DFT results

formula	symmetry	functional	result
Zr6RuPd2	I4/mcm	r²SCAN	K<sub>0</sub> 129 GPa
V<sub>2</sub>IrB<sub>2</sub>	Pnnm, No. 58	r²SCAN	magnetization M 0.00 μ_B/atom